Computed values

- Y2RuO6 (yttrium ruthenium oxide) in P-1, no. 2: r2SCAN meta-GGA formation energy -2.60 eV/atom